At the HSE06 level, a (010)-oriented Zn₃Mg₂SSe₄ surface (#44) (8.1 Å slab) shows a computed smallest direct gap of 3.141 eV.